Compound, Space group, System, Functional, Remark, Result
GaZn2Ir2, P4/mbm, "neutral point defect Ir_Ga, 30-site supercell", HSE06, -, density of states within about 0.4 eV of the Fermi level 0.219 states/eV per atom
silver aluminum sulfide (AgAlS2), P3m1, "point defect Co_Ag, 1/9 substitution", r2SCAN, -, lattice constant a 3.513 Å; lattice constant c 6.796 Å; mean distance from the doped site to its 4 nearest neighbours 2.462 Å; change in volume per atom -1.042 %
Tl2LaNaI6, R3, -, r2SCAN, -, lattice constant a 8.543 Å; lattice constant c 21.73 Å
CrTiAs, P-62m, "(10-10) slab, thickness t = 5.7 Å", r2SCAN, doubtful, density of states within about 0.2 eV of the Fermi level 0.461 states/eV per atom; spin polarisation near the Fermi level -26.51 %; largest spin moment on one atom 2.992 μB
ZrCoSiGe, R3m, "As substituting for Si, 25% As", r2SCAN, -, lattice constant a 3.831 Å; lattice constant c 14.42 Å; mean distance from the doped site to its 3 nearest neighbours 2.337 Å; change in volume per atom 1.455 %
InPt2Mg, -, "film with its surfaces parallel to the (100) planes, thickness ≈ 8 Å, indexed as {110} in the underlying tetragonal cell", r2SCAN, -, computed band gap 0.00 eV
AgPdSrGe2, I-4m2, "point defect Sb_Ge, 1/10 substitution", r2SCAN, -, density of states within about 0.4 eV of the Fermi level 0.404 states/eV per atom
Hg3Cd3S4Se2, P3m1, "point defect As_Se (next to 4 Cd), 1/6 substitution", HSE06, -, computed widest gap near the Fermi level 0.492 eV; computed gap between filled and empty levels 0.000 eV